FeCoSi4 in R-3m was studied in DFT (r2SCAN) (remark: the magnetic order is undecided), where its maximum on-site magnetic moment equals 0.73 μB, its μ_0M_s equals 0.00 T, its Fermi-level spin polarization magnitude equals 0.00 % and its energy by which FM order is favored over the best competing order equals -2 meV per magnetic atom.
ordered In0.5Ga0.5N in Pna21 was studied in r2SCAN+rVV10, where its average volume per atom equals 13.2 Å³ per atom.
RbLi2I3 in Imm2 was studied in r2SCAN+rVV10, where its shear modulus equals 5 GPa and its modulus of elasticity equals 13 GPa.
Within DFT (r2SCAN), SrCaMg4BiSb3 in P3m1 is found to have a ΔE vs. competing phases of 2 meV per atom.
CuAu-ordered GaAlN2 in P-4m2 was studied in DFT (r2SCAN), where its density equals 4.75 g/cm^3, its ΔE vs. competing phases equals 16 meV per atom and its cohesive energy of the solid equals 5.13 eV atom⁻¹.
Within r2SCAN+rVV10, Ag3Cd3GaTe6 in R3 is found to have a density of 6.33 g/cm^3 and a cohesive energy of the solid of 2.71 eV atom⁻¹.
Within r2SCAN+U, BaNi4O8 in R-3m is found to have an average volume per atom of 13.7 Å³ per atom.
Within DFT (r2SCAN), Mg3N2 in R-3m is found to have a magnetic moment per atom of 0.00 μB per atom.
Within DFT (r2SCAN), Al3Te5 in P21 is found to have an average volume per atom of 34.7 Å³ per atom.
Zn3BeSi2O8 in R3 was studied in DFT (r2SCAN), where its average volume per atom equals 11.4 Å³ per atom.
Within DD-r2SCANH with spin-orbit coupling, KLaP2Se6 in P21/c is found to have a DD-r2SCANH minimum direct gap minus fundamental gap of 0.01 eV.
Within Boltzmann equation in PET-MAD, on a structure that the potential relaxed and DFT didn't, Na6SrBi2Mg2HgO12 in P2 (temperature: 300) is found to have a coherence (tunnelling) conductivity normalised to total κL at 300 K (BTE, MLIP force constants) of 30.08 %, a proportion of heat-carrying phonon scattering due to 4-phonon interactions at 300 K (Peierls-Boltzmann equation, machine-learning force field) of 8.3 %, a Λ at κ_cum/κL = 0.5 (MLP-based phonon BTE, 300 K) of 10.8 nm, a lattice thermal conductivity κa at 300 K (Boltzmann transport, ML potential) of 1.69 W/m-K, a MLIP-BTE κl ∥ b at 300 K of 1.37 W/m-K and a lattice thermal conductivity κL in the c direction at 300 K from the phonon BTE with a machine learning interatomic potential of 1.36 W/m-K.